## tetragonal ZrNbTa₂Ge₂ in P4mm, #99
DFT (PBEsol) results
energy of formation: -0.52 eV/atom

## cubic Ba₆TiO₈ in Fm3̄m, #225
SevenNet-l3i5 (machine-learned potential) results
energy of formation: -2.60 eV/atom

## triclinic C₂₀H₁₈N₄ in P1̄, #2
HSE06+D3(BJ) results
remark: doubtful: the cell isn't fully relaxed
energy of formation: 0.01 eV/atom

## rhombohedral Hf₅Cr₂N₃ in R3̄m, #166
r2SCAN meta-GGA results
energy of formation: -1.01 eV/atom

## rhombohedral Mo₂Ti₃Hf₂N₇ in R3m, #160
PET-OMat-S (machine-learned potential) results
energy of formation: -1.32 eV/atom

## orthorhombic Tl₂MnFCl₃ in Immm, #71
DFT-LDA results
remark: not the ground state; doubtful: it includes the strain energy of another functional's geometry
energy of formation: -1.25 eV/atom

## Heusler NbCo2Al in Fm-3m
SCAN results
remark: doubtful: it includes the strain energy of another functional's geometry
energy of formation: -0.57 eV/atom

## monoclinic Cu₂HgSc₂S₅ in Cm, #8
MACE-MPA-0 (machine-learned potential) results
energy of formation: -0.92 eV/atom

## LaPdAuSn2 in P4/nmm
optB86b-vdW results
remark: doubtful: it includes the strain energy of another functional's geometry
energy of formation: -0.76 eV/atom

## GeSSe in P63mc
DFT-LDA results
energy of formation: -0.24 eV/atom

## CdSnZn2O4 in P2/m
HSE06 hybrid DFT results
remark: doubtful: it includes the strain energy of another functional's geometry
energy of formation: -1.04 eV/atom

## cubic FeGa in Pm3̄m, #221
DFT (PBEsol) results
energy of formation: -0.11 eV/atom

## tetragonal V₅MoC₄ in P4/m, #83
BLYP results
remark: doubtful: it includes the strain energy of another functional's geometry
energy of formation: -0.27 eV/atom

## rhombohedral Pd₂S₃ in R3̄m, #166
vdW-DF3-opt1 results
energy of formation: -0.31 eV/atom

## rhombohedral InSbTe₂ in R3m, #160
DFT-LDA results
energy of formation: -0.13 eV/atom

## monoclinic InSb₃S₃Te₃ in Pm, #6
r2SCAN meta-GGA results
remark: doubtful: it includes the strain energy of another functional's geometry
energy of formation: -0.25 eV/atom

## rhombohedral ScBi₂Te₄ in R3̄m, #166
rVV10 results
energy of formation: -0.45 eV/atom

## SrAuSn2 in Cmcm
r2SCAN meta-GGA results
energy of formation: -0.61 eV/atom

## orthorhombic KVHFI₂ in Pmmm, #47
optB88-vdW results
remark: doubtful: it includes the strain energy of another functional's geometry
energy of formation: -1.42 eV/atom

## rhombohedral Pb₅S₂SeTe₂ in R3̄m, #166
TPSS results
remark: doubtful: it includes the strain energy of another functional's geometry
energy of formation: -0.50 eV/atom

## rhombohedral TiGaBr₆ in R3̄, #148
HSE06 hybrid DFT results
energy of formation: -1.03 eV/atom

## tetragonal MnGe₂ in I4/mcm, #140
MACE-MPA-0 (machine-learned potential) results
energy of formation: -0.04 eV/atom

## rhombohedral Ga₃SbSTe₅ in R3m, #160
vdW-DF results
remark: doubtful: it includes the strain energy of another functional's geometry
energy of formation: -0.12 eV/atom

## monoclinic TaV₃Co₄Si₄ in Pm, #6
DFT (PBEsol) results
energy of formation: -0.69 eV/atom